Simulation summary

calcium hexafluoroplatinate(IV) in R-3, rhombohedral, antimony-on-platinum substitution, 1 out of 4
functional: N12
M_tot per cell: 1 μ_B
largest on-site spin moment: 0.284 μ_B

β-cristobalite silicon(IV) oxide in I-42d, tetragonal
functional: HSE06+BSE
optical transition energy (median): 11.40 eV